Calculated properties

ordered Si₂.₅Ge₀.₅N₄ (Pm, monoclinic), (001)-plane biaxial strain: +1.5% by GGA-PBE => longest Si bond length in the first coordination shell 1.784 Å, out-of-plane strain normal to (001) -1.077 %
Co2PdPtCu4 (P4mm) by EAM (force field) => minimum optical phonon frequency ω_min at the Γ point (imaginary modes negative) 52.33 1/cm